Calculated properties

formula	space group	system	method	remark	result	experiment
MgLaSi2	I41/amd	Hf substituting for La, 1 in 8	optB88-vdW	-	density of electronic states g(E) within roughly 0.4 eV on either side of the Fermi level 0.265 states/eV per atom	-
HfZr₂Cu	P4/mmm	vanadium replacing hafnium, substitution level 1/8	DFT (PBEsol)	-	substitution energy E_sub 0.9 eV	-
Ca₂MgRh₂	C2/m	-	DFT (PBEsol)	-	density of electronic states g(E) within roughly 0.4 eV on either side of the Fermi level 0.567 states/eV per atom; shear modulus (VRH average) 29.03 GPa; Young's modulus (Voigt–Reuss–Hill average) 76.42 GPa; VRH Poisson's ratio 0.316; longitudinal wave speed cL in a polycrystal 4.670 km/s; polycrystalline transverse sound velocity 2.421 km/s	-
Ga₆PAs₂Sb₃	P1	Te_Sb defect (site 3 of 3), substitution level 1/6	optB88-vdW	doubtful: it includes the strain energy of another functional's geometry	substitution energy E_sub -0.1 eV	-
Al5As3Sb2	Imm2	-	DFT (PBEsol)	-	average volume per atom 25 Å³/atom	-
La₂Ir₅B₄	Fmmm	-	vdW-DF3-opt2	-	density of electronic states g(E) within roughly 0.4 eV on either side of the Fermi level 0.284 states/eV per atom	-
PbBi2S4	R-3m	-	DFT-LDA	-	calculated Eg 0.7 eV	-
D0c Pt₃Al	-	-	r2SCAN-L	-	density of electronic states g(E) within roughly 0.4 eV on either side of the Fermi level 0.513 states/eV per atom	-
Mg₃RuZn₈	P3m1	Cd_Mg defect (next to 1 Mg, 3 Ru and 12 Zn), substitution level 1/9	r2SCAN meta-GGA	-	density of electronic states g(E) within roughly 0.4 eV on either side of the Fermi level 0.235 states/eV per atom	-
CdAlSbSe(112̄0) surface	R3m	thickness t = 6.5 Å	DFT (PBEsol)	-	electron affinity (EA) 4.4 eV	-
K₂CdSnS₄	C2	I_S defect (site 2 of 2), doped with 4.17% iodine	r2SCAN0	doubtful	calculated largest Eg near the Fermi energy 2.117 eV	undoped K2CdSnS4 (monoclinic): band gap = 2.2 eV
Sr₂NF	-	slab cut parallel to the (001) plane, thickness ~13 Å, Cl replacing the outermost F atoms	SG4	-	ionization potential 3.0 eV	-
Sc3Ir2CoSn3	P-62m	-	HSE06 hybrid DFT	-	density of electronic states g(E) within roughly 0.4 eV on either side of the Fermi level 0.286 states/eV per atom; spin polarization ratio near the Fermi energy -11.50 %; largest single-site spin moment (m_max) 1.234 μB	-
CaSe₂O₅(001) surface	C2/c	thickness t = 8.0 Å	HSE06 hybrid DFT	-	average distance from each atom to its closest neighbor 1.750 Å; film thickness (nucleus to nucleus) 7.095 Å; minimum nearest-neighbour distance 1.638 Å	-
Na2CdGeSe4	I-4	neutral Na vacancy (site 1 of 2), 32-atom cell, from the pure elements	r2SCAN meta-GGA	doubtful: it includes the strain energy of another functional's geometry	E_f 3.1 eV	-
Ga₅PAs₃Sb(010) surface	Imm2	thickness t = 6.1 Å	SCAN+rVV10	-	ionization potential 4.9 eV	-
Co₅CuGa₄(110) surface	P4/mmm	thickness t = 8.0 Å	DFT (PBEsol)	-	density of electronic states g(E) within roughly 0.2 eV on either side of the Fermi level 0.955 states/eV per atom; spin polarization ratio near the Fermi energy -39.31 %; largest single-site spin moment (m_max) 1.211 μB	-
Ca₂LaAl₉	C2/m	neutral Laᵢ defect, pure-element reservoirs, 36-atom supercell	r2SCAN meta-GGA	-	E_f 2.6 eV	-
HfTaSi	P4/nmm	-	HSE06 hybrid DFT	-	density of electronic states g(E) within roughly 0.2 eV on either side of the Fermi level 0.302 states/eV per atom	-
HgSnBi2	R-3m	(11-20) surface, 6.6 Å film	HSE12	doubtful	density of electronic states g(E) within roughly 0.2 eV on either side of the Fermi level 0.313 states/eV per atom	-
Mn₂Co₅	C2/m	-	DFT (PBEsol)	-	lattice parameter a 4.234 Å; b lattice parameter 2.446 Å; c 14.06 Å; ρ 9.276 g/cm3; average distance from each atom to its closest neighbor 2.431 Å; Mn–neighbour distance averaged over the 12 closest atoms 2.438 Å	-
Co4Pd	R-3m	(10-11) surface, 8.8 Å film	optPBE-vdW	-	calculated Eg 0.0 eV	-
Mg₆PtAg₂	P3̄m1	-	r2SCAN meta-GGA	-	density of electronic states g(E) within roughly 0.2 eV on either side of the Fermi level 0.277 states/eV per atom	-
Sc₃Ir₂Cu(100) surface	Cmmm	thickness t = 9.1 Å	DFT (PBEsol)	-	E_surf 1.6 J/m2	-